First-principles data

| formula | method | remark | log10 of the desorption rate constant in s⁻¹ (200 °C) | log10 of the desorption rate constant in s⁻¹ (300 °C) | log10 of the desorption rate constant in s⁻¹ (400 °C) |
|---|---|---|---|---|---|
| CH3CH2CH3 on Al-terminated gamma-TiAl(110) | detailed balance with unit sticking on optB88-vdW//rev-vdW-DF2 | the same calculation in rev-vdW-DF2 missed its lab check on binding energies | 12.0 | 12.4 | 12.7 |
| CHCOH adsorbed on the Ru(10-11) surface | detailed balance with unit sticking on optB88-vdW//rev-vdW-DF2 | the same calculation in rev-vdW-DF2 missed its lab check on binding energies | -22.7 | -15.7 | -10.7 |
| AlCl3 adspecies on the Al termination of CuAl2(001) (theta phase) | detailed balance with unit sticking on rev-vdW-DF2 | this method missed its lab check on binding energies | -2.4 | 0.8 | 3.0 |
| TiI3(ads) on Al3Ti(110) with Al termination | detailed balance with unit sticking on r²SCAN+rVV10//rev-vdW-DF2 | the same calculation in rev-vdW-DF2 missed its lab check on binding energies | -13.5 | -8.1 | -4.3 |